DFT results

* Rh2Si–AlN(0001) interface: r²SCAN interfacial energy 2.12 J/m^2
* TaRu–GaAs(110) interface: r²SCAN interfacial energy 0.66 J/m^2